Calculated properties

Q: What does ωB97M-V/SMD//B3LYP-D4 with no outer waters give for the aqueous conversion of [Ti(C2H4NO2)(OH)3(H2O)] (distorted octahedral, singlet, ligand bound by 1 O on N and 1 carbonyl O, protonated at amide N) to [Ti(C2H4NO2)(OH)3] (trigonal bipyramidal, singlet, ligand bound by 1 O on N and 1 carbonyl O, protonated at amide N) (balanced by liquid water; ligand, in any protonation state: acetohydroxamate) (remark: not checked against measurements)?
A: The standard free energy change ΔG° at 25 °C is -1.9 kJ mol⁻¹.

Task: estimate the optB88-vdW//rev-vdW-DF2 result for the reaction HCl* → Cl* + H* on Al/Ir-terminated IrAl(110) (remark: the same calculation in rev-vdW-DF2 missed its lab check; the saddle is mainly another motion than the bond's breaking).
Answer: E<sub>a</sub> from the adsorbed reactant 0.08 eV and apparent activation energy relative to the gas-phase reactant -0.22 eV

Task: estimate the HSE06-D3//r2SCAN+rVV10 result for atomic F adsorbed on bare tetragonal SrTiO3(001), TiO2-ended (coverage 0.83 per nm²) (remark: not checked against measurements; the program warned about an electronic state; a self-trapped state could be lower; the gap nearly closes, so it's sensitive to the cell and method; the real surface's reconstruction is left out).
Answer: E<sub>slab</sub>+ads − E<sub>slab</sub> − E<sub>ads</sub>,free -2.62 eV and E(adsorbate/surface) − E(surface) − ½E(F<sub>2</sub>) -1.85 eV

Q: What does RPBE give for F<sub>i</sub> in Mo (Im-3m, cubic) (remark: not checked against measurements)?
A: The relative formation energy of F (most stable site = 0) is 0.51 eV.

Q: What does B2GP-PLYP-D3(BJ)//ωB97X-D3(BJ) give for the gas-phase dissociative electron attachment e⁻ + SnH3(OSiMe3) → SnH3⁻ + OSiMe3 (remark: not checked against measurements)?
A: The thermochemical reaction threshold ΔE(0 K) is 2.34 eV.

Task: estimate the r2SCAN meta-GGA result for the H<sub>i</sub>-B<sub>Ga</sub> complex in wurtzite GaN (charge +1, Cs symmetry, local vibrational mode: the 12th highest of 13, in a phonon gap) (remark: its lab check passed, but had no case like this).
Answer: harmonic vibrational frequency 412 cm-1 and harmonic wavenumber ν̃ after ¹¹B → ¹⁰B isotope substitution of the defect boron atom 416 cm-1

Task: estimate the PBE0-D3(BJ)//ωB97X-D3(BJ) result for the gas-phase dissociation SnMe(NH2) → Sn(NH2) + CH3 (remark: not checked against measurements).
Answer: ΔE<sub>diss</sub>(0 K) 2.40 eV

Q: What does transition-state theory on rev-vdW-DF2//r2SCAN+rVV10 give for the reaction SiMe3(NHSiMe3) → Si2C5H16N* + CH3* (SiMe3(NHSiMe3) = hexamethyldisilazane) on clean (0001) surface of ruthenium (1.01 nm² cell, gas at 10 Pa) (remark: this method missed its lab check on sticking probabilities; with estimated vibrations)?
A: The log10 of the site-normalized net reaction rate in s⁻¹ at 150 °C, with competing channels neglected is -0.4, the log10 of the site-normalized net reaction rate in s⁻¹ at 250 °C, with competing channels neglected is -0.9, the log10 of the site-normalized net reaction rate in s⁻¹ at 350 °C, with competing channels neglected is -1.3 and the log10 of the site-normalized net reaction rate in s⁻¹ at 450 °C, with competing channels neglected is -1.5.

Task: estimate the r2SCAN meta-GGA result for Ir (Fm-3m, cubic) (in tension along [110], other stresses relaxed) (remark: past the first instability in r2SCAN).
Answer: frequency of the softest non-translational phonon mode in a small supercell under 8.8% tensile strain (negative values denote imaginary modes) -1.42 THz

Task: estimate the PBE0-D3(BJ)/SMD//B3LYP-D4 result for Ga-O cleavage by HCl(aq) in a model of Ga silicate (cluster: [Ga(OH)<sub>3</sub>-OSi(OH)<sub>3</sub>]⁻) (3 further explicit waters, etchant at 1 mol/L, its parts already together, a path on which the metal first binds the new group) (remark: this method missed its lab check; the change with temperature is unreliable; the metal has fewer neighbors than in many solids, so may react far more easily than its film; the metal may hold too few waters; ωB97M-V's barriers on metals are below measured ones; forms with a further bridge, which can be much lower, were left out).
Answer: log10 of the Eyring rate constant per bond (s⁻¹) at 80 °C and 1 M preassociated etchant 6.3

Q: What does PBEsol with a finer k-mesh on r2SCAN+rVV10 geometries give for a TiN(001)/P4mm-PbTiO<sub>3</sub>(001)/TiN(001) capacitor under short-circuit boundary conditions (16 cation planes thick, ending in TiO2 below and PbO above, rock-salt TiN strained to fit the film, abrupt single-domain model, polarized away from the top interface) (remark: the same calculation in HSE06 missed its lab check; the electrode is strained by up to 8.1%; sensitive to the k-mesh; carriers spilled into the film in r2SCAN+rVV10, so barriers and fields reflect a pinned band edge, not the interface)?
A: The n-type Schottky barrier with polarisation pointing away from the interface is -0.02 eV, the Φ<sub>n</sub> (P pointing toward the interface) is -0.45 eV, the hole Schottky barrier height with polarization pointing away from the interface is 1.66 eV and the depth of the valence-band maximum below the electrode Fermi level (P toward the interface) is 2.10 eV.

Task: estimate the r2SCAN meta-GGA result for one impact of a neutral 5 eV Ar atom on (0001)-oriented graphite (incident at 45° from the normal, on a line that passes 1.42 Å from C at the top and 0.43 Å from C at the top, slab at 0 K, at the moment of the greatest force on the projectile) (remark: not checked against measurements; one trajectory, not a mean).
Answer: potential energy referenced to the undisturbed surface and a distant projectile 1.75 eV

Q: What does r2SCAN+rVV10 give for polar orthorhombic (Pca21) HfO<sub>2</sub> with 12.5% Ce on the cation sites, the dopants filling adjacent cation planes in turn, normal to the b axis (stress-free, Hf28Ce4O64 cell, lowest unconstrained path found for polarization reversal in 32 formula units) (remark: not checked against measurements)?
A: The polarization reversal barrier is 50.9 meV per formula unit.

Q: What does LAK on r2SCAN geometries give for InGaZnO4 (R3m) with H on 6.25% of the O sites (3.1×10²¹ cm⁻³) (crystal with Ga and Zn in separate layers, periodic array of neutral dopants, site beside 1 Ga and 3 Zn, at the undoped r2SCAN lattice, no spin-orbit coupling) (remark: the same calculation in HSE06 missed its lab check)?
A: The optical (conductivity) effective mass of electrons is 0.822 m₀ and the unscreened plasma frequency is 2.27 eV.

Q: What does DFT (PBEsol) give for polar orthorhombic (Pca21) ZrO<sub>2</sub> with Ge on 6.25% of the cation sites ((001) film at -1% biaxial strain, one quasi-random Zr30Ge2O64 cell, lowest unconstrained path found for polarization reversal in 32 formula units) (remark: not checked against measurements; the path passes a structure below both polar states)?
A: The polarization reversal barrier is 9.1 meV per formula unit.

Q: What does ωB97M-V//r2SCAN+rVV10 give for the etch step HBr(g) → Br (on 1 Hf) + H (on 1 O) (HBr splitting its H-Br bond, starting over Hf and O) on bare monoclinic HfO2(-111) (1.31 nm² cell) (remark: not checked against measurements)?
A: The energy of reaction, separated reactants to product is -2.30 eV.

Task: estimate the LAK on r2SCAN geometries result for an O atom (bonded to 4 In; 3.15 Å from the defect) at an O vacancy holding two H (charge 0; as two H on metals; the missing O was bonded to 4 In; nearest metals In at 2.0 Å, In at 2.1 Å, In at 2.9 Å, In at 3.2 Å and In at 3.6 Å) in non-crystalline In<sub>2</sub>O<sub>3</sub> (remark: such values missed their lab check; a learned potential made the glass; the structure isn't a minimum in HSE06).
Answer: ¹⁷O quadrupolar coupling constant C_Q -1.38 MHz

Task: estimate the r2SCAN meta-GGA result for an interstitial O2 molecule in amorphous InGaZnO4 of low density (5.53 g/cm³) (at a site beside a void where it rests at charge 0 as a triplet O2 molecule, with O bonded to no metal, and O bonded to Zn at 2.28 Å) (remark: a learned potential made the glass; not checked against measurements, and a related check on crystals missed; one site in one model).
Answer: E<sub>c</sub> − ε(0/2-) 0.27 eV, E<sub>c</sub> − ε(0/-) 0.46 eV and E<sub>c</sub> − ε(-/2-) 0.07 eV

Task: estimate the PBEsol on r2SCAN+rVV10 geometries result for rutile TiO<sub>2</sub>–SiO<sub>2</sub> with (100) superlattice ordering (5 and 1 cation planes in turn, stress-free, space group P2/m, the ideal rutile cell's axes) (remark: this method missed its lab check).
Answer: optical dielectric constant along the a axis 6.51, bb component of the electronic dielectric tensor 6.52 and high-frequency relative permittivity parallel to the c axis 8.13

Q: What does optB88-vdW//r2SCAN+rVV10 give for the reaction C2H3O2* + H2O → AcOH + OH* at a full inhibitor layer of acetic acid (bound by AcOH + OH* → C2H3O2* + H2O; 4.5 per nm²) on hydroxylated monoclinic ZrO<sub>2</sub>(-111) with 4.5 bridging OH nm⁻² (1.33 nm² cell) (remark: r2SCAN+rVV10 missed its lab check on layers' densities and losses)?
A: The reaction energy to the adsorbed products, relative to the separated reactants is 0.11 eV, the overall energy change of reaction from isolated reactants to isolated products is 1.14 eV and the by-product desorption energy is 1.03 eV.

Task: estimate the r2SCAN+rVV10 result for perovskite-type SrHfO<sub>3</sub> incorporating 1 Y on the Hf sublattice and 1 H in the interstices per 8 formula units (lowest arrangement found, stress-free, space group P1, pseudocubic axes a ≤ b ≤ c) (remark: not checked against measurements).
Answer: lattice parameter a 4.076 Å, lattice parameter b 4.099 Å, cell length c 4.134 Å, volume per formula unit 69.06 Å³, average bond angle at anions shared by neighboring octahedra 155.4 degrees and greatest deviation of any interaxial angle from 90° 0.4 degrees

Task: estimate the HSE06 + Boltzmann transport with a constant mean free path result for Ir3Si (I4/mcm) (r2SCAN structure) (remark: the same calculation in r2SCAN missed its lab check; the mean Hall coefficient's sign depends on the scattering that is assumed).
Answer: ordinary Hall coefficient for B ∥ a and ω<sub>cτ</sub> ≪ 1 at 295 K (R<sub>H</sub> < 0 for electrons) 0.819 ×10⁻¹⁰ m³/C, ordinary Hall coefficient R<sub>0</sub> in the low-field limit (T = 295 K, H ∥ c, negative for electrons) 3.22 ×10⁻¹⁰ m³/C and ordinary ⟨R<sub>H</sub>⟩ (295 K, B → 0, orientation average) 1.62 ×10⁻¹⁰ m³/C

Task: estimate the RPBE result for Au<sub>2</sub>TiAl (Fm-3m, cubic) (remark: not checked against measurements; the lattice has imaginary phonons at 295 K in one or more functionals).
Answer: resistivity–mean free path product, constant-λ approximation 13.2 ×10⁻¹⁶ Ω m²

Q: What does ωB97M-V/SMD//B3LYP-D4 give for the second intermediate in the aqueous cleavage of the Si-O bond of Si(OH)F2-OSi(OH)3 (a cluster model of SiO2) by HF with H3O⁺ (3 further explicit waters, etchant at 1 mol/L, its parts already together, associative path; at this point: adduct)?
A: The Si(central)–O(leaving) Wiberg index is 0.41, the intrinsic atomic orbital (IAO) charge on the Si center is 2.04 e and the leaving O atom charge (IAO) is -0.88 e.